{"compound": "a-InGaZnO4 cooled at a rate of 3 × 10¹² K/s", "system": "O atom (bonded to 3 Ga; 3.56 Å from the defect) at an O vacancy holding one H (charge -1; as H on metal; the missing O was bonded to 1 In, 1 Ga and 2 Zn; nearest metals Ga at 1.2 Å, Ga at 1.7 Å, Ga at 2.8 Å, Zn at 3.0 Å and In at 3.3 Å)", "method": "HSE06 on r2SCAN geometries", "remark": "such values missed their lab check; a learned potential made the glass; it may ionize in a larger cell; metals trap two of the electrons, and in HSE06 such forms are almost never as stable as charge +1", "quadrupole coupling C_Q of ¹⁷O [MHz]": 3.86}
{"compound": "amorphous In-Ga-Zn oxide (In:Ga:Zn = 5:1:6)", "system": "O atom (bonded to 2 In and 1 Zn; 3.88 Å from the defect) at interstitial H (charge -1; as a hydroxyl; nearest metals Zn at 2.3 Å, Zn at 2.3 Å, Zn at 2.5 Å, In at 2.6 Å and Ga at 2.7 Å)", "method": "HSE06 on r2SCAN geometries", "remark": "such values missed their lab check; a learned potential made the glass; it may ionize in a larger cell; metals trap two of the electrons, and in HSE06 such forms are almost never as stable as charge +1; includes a lasting rearrangement of the glass", "quadrupole coupling C_Q of ¹⁷O [MHz]": 4.34}
{"compound": "amorphous In-Ga mixed oxide with a molar In-to-Ga ratio of 1:1", "system": "O atom (bonded to 1 In and 2 Ga; 3.41 Å from the defect) at an O vacancy (charge +2; the missing O was bonded to 1 In and 2 Ga; nearest metals Ga at 2.3 Å, Ga at 2.3 Å, Ga at 2.6 Å, Ga at 2.8 Å and In at 3.1 Å)", "method": "DFT-r2SCAN", "remark": "such values missed their lab check; a learned potential made the glass", "quadrupole coupling C_Q of ¹⁷O [MHz]": 2.57, "field-gradient asymmetry η": 0.70}
{"compound": "amorphous In-Ga-Zn oxide (In:Ga:Zn = 4:2:3)", "system": "O atom (bonded to 1 In and 2 Ga; 3.15 Å from the defect) at an O vacancy (charge +2; the missing O was bonded to 1 In, 1 Ga and 1 Zn; nearest metals Zn at 2.1 Å, Ga at 2.4 Å, In at 2.5 Å, In at 3.0 Å and Zn at 3.0 Å)", "method": "DFT-r2SCAN", "remark": "such values missed their lab check; a learned potential made the glass; the sign means little, as η is near 1", "quadrupole coupling C_Q of ¹⁷O [MHz]": 3.69, "field-gradient asymmetry η": 0.92}
{"compound": "amorphous In-Ga-Zn oxide (In:Ga:Zn = 1:2:1)", "system": "O atom (bonded to 2 Ga and 2 Zn at 1.87 to 2.15 Å), defect-free, quenched sample 4", "method": "HSE06 on r2SCAN geometries", "remark": "such values missed their lab check; a learned potential made the glass", "quadrupole coupling C_Q of ¹⁷O [MHz]": -3.92}
{"compound": "non-crystalline In–Ga–Zn oxide with [In]:[Ga]:[Zn] = 2:2:1", "system": "O atom (bonded to 2 In and 1 Ga; 3.71 Å from the defect) at interstitial H (charge +1; as a hydroxyl; nearest metals Ga at 2.4 Å, In at 2.5 Å, Ga at 2.5 Å, Zn at 2.6 Å and Ga at 2.9 Å)", "method": "HSE06 on r2SCAN geometries", "remark": "such values missed their lab check; a learned potential made the glass", "quadrupole coupling C_Q of ¹⁷O [MHz]": 5.32}
{"compound": "non-crystalline In–Ga–Zn oxide with [In]:[Ga]:[Zn] = 10:1:1", "system": "O atom (bonded to 3 In; 3.74 Å from the defect) at an O vacancy (charge +2; the missing O was bonded to 3 In; nearest metals In at 1.9 Å, In at 2.2 Å, In at 2.6 Å, In at 3.5 Å and In at 3.7 Å)", "method": "HSE06 on r2SCAN geometries", "remark": "such values missed their lab check; a learned potential made the glass; the structure isn't a minimum in HSE06; includes a lasting rearrangement of the glass", "quadrupole coupling C_Q of ¹⁷O [MHz]": 4.04}
{"compound": "amorphous In-Zn mixed oxide with a molar In-to-Zn ratio of 1:1", "system": "O atom (bonded to 3 In and 1 Zn at 2.01 to 2.26 Å), quenched structure 2, no defects", "method": "LAK on r2SCAN geometries", "remark": "such values missed their lab check; a learned potential made the glass", "quadrupole coupling C_Q of ¹⁷O [MHz]": 2.44}